* Ge4KY (#164): DFT (r2SCAN) total magnetic moment per atom 0.0 Bohr magnetons per atom
* Al3AuGa2 (#63), wavelength: 300, thickness: 10: PBEsol, for the best-conducting or the mean polarisation lowest plasmon energy for the most conductive or the average polarisation 14.56 eV
* SrCaSe2S2 (C2): HSE06+D3 ΔEf -1.6 eV/atom
* Na2Au (I4/mcm): DFT-PBEsol intrinsic resistivity at 300 K 4 μΩ cm
* Br6LaNaSr (#143), temperature: 300: DFT (r2SCAN) phonon thermal conductivity κph in the direction where it is highest, from the Boltzmann equation with r2SCAN at 300 K 1.07 W m⁻¹ K⁻¹, directionally averaged lattice thermal conductivity κl at 300 K for a monoisotopic composition (Peierls–Boltzmann equation, r2SCAN) 0.84 W m⁻¹ K⁻¹, four-phonon contribution to the total scattering rate of heat-carrying phonons at 300 K (BTE, r2SCAN) 10 %, MFP below which phonons contribute 50% of κ_lat at 300 K (r²SCAN, BTE) 5.9 nm
* vulcanite CuTe (#59): r2SCAN, from the optical spectrum ωp,intra 5.12 eV
* Be2PtRh (#225): DFT-PBEsol smallest principal value of the phonon-limited resistivity tensor at 300 K 2.66 μΩ cm, maximum-to-minimum directional resistivity ratio 1.00, phonon contribution to the electrical resistivity at 77 K (Ziman formula) 0.27 μΩ cm, temperature coefficient of the phonon-limited resistivity at 300 K 0.43 % per K, Drude relaxation time at 300 K 34.4 fs, PBEsol plasma energy 7.31 eV
* CaIn2Sn2 (#65): DFT (r2SCAN) hyperbolic bandwidth 0.00 eV, metric chroma (C*) 1, color coordinate L* 93, red–green coordinate a* -1, CIELAB b* 1, minimum principal-axis plasma energy ħω_p,min 5.05 eV
* AcTaO4 (C2/c): hybrid DFT (HSE06) calculated min. direct gap 6.09 eV
* AsIrLa (#109): phonons alone in PBEsol, at 300 K 300 K mean free path of conduction electrons 1.8 nm
* PbTe (#166), temperature: 600, bands: hse06, doping: 20: Boltzmann transport in two models of scattering (r2SCAN's bands fitted to HSE06's, with spin-orbit coupling) two-signed Seebeck coefficient at 600 K -2 uV/K
* Ag2MgZn (#123): DFT (r2SCAN) smallest principal value of the phonon-limited resistivity tensor at 300 K 4.83 μΩ cm, maximum-to-minimum directional resistivity ratio 1.17, phonon-limited resistivity at 77 K from the Ziman formula (r2SCAN) 1.04 μΩ cm, phonon-limited temperature coefficient of resistivity α (r2SCAN, 300 K) 0.347 % per K, Drude momentum relaxation time at T = 300 K calculated with r²SCAN 12.8 fs, r2SCAN plasma frequency 8.66 eV
* CaSbTe2 (P4/mmm): r2SCAN+rVV10 ΔEf -0.9 eV/atom
* Be2F6KLi (#134): r2SCAN+rVV10 minimum optical phonon frequency at q = 0 -38 cm⁻¹, highest zone-centre vibrational frequency including the LO shift 989 cm⁻¹
* Ta2BSe2 (P63/mmc): r2SCAN+D4, from the Fermi surface average plasma frequency 3.11 eV
* La3O6Sc (#14): hybrid DFT (HSE06) static relative permittivity 42
* Br3KSr (#148): r2SCAN+rVV10 total magnetic moment per atom 0.0 Bohr magnetons per atom
* LiAgNb2O6 (R3): r2SCAN+rVV10 calculated min. direct gap 2.56 eV
* BK2LiP2 (#71): DFT (r2SCAN) r2SCAN-calculated ε_inf 4.76
* Co8Al3B6 (Cmmm): DFT (r2SCAN) total magnetic moment per atom 0.0 Bohr magnetons per atom
* Cr2Li2O7 (#12): DFT (r2SCAN) atomic volume 13 Å^3/atom
* ThRu2Sn2 (I4/mmm): DFT (r2SCAN) crystal density 10.33 g/cc, energy above the convex hull of competing phases 141 meV/atom, cohesive energy (E_coh) 5.36 eV/atom, density of states at the Fermi energy 0.45 per eV per atom
* AgGaMg (#62): r2SCAN, from the optical spectrum ωp,intra 5.44 eV
* NaNO3 (Ama2): DFT (r2SCAN) total magnetic moment per atom 0.0 Bohr magnetons per atom
* AlGaPt2Ta2 (#160): hybrid DFT (HSE06) ΔEf -0.8 eV/atom
* LiPSr (#187): hybrid DFT (HSE06) calculated electronic band gap 1.4 eV
* NaLi2InP2 (I-42d): DD-r2SCANH with spin-orbit coupling calculated electronic band gap 2.3 eV
* GeMgSr (#62): DFT (r2SCAN) crystal density 3.96 g/cc, energy above the convex hull of competing phases 11 meV/atom, cohesive energy (E_coh) 3.09 eV/atom
* Al2BaPt2 (#139): r2SCAN, for the best-conducting or the mean polarisation lowest plasmon energy for the most conductive or the average polarisation 12.33 eV
* AgGeBr3 (R3c): r2SCAN+rVV10 atomic volume 29 Å^3/atom
* BSc (#166): DFT (LDA) atomic volume 13 Å^3/atom
* As2MgTh (#166): DFT (r2SCAN) crystal density 6.80 g/cc, energy above the convex hull of competing phases 75 meV/atom, cohesive energy (E_coh) 4.51 eV/atom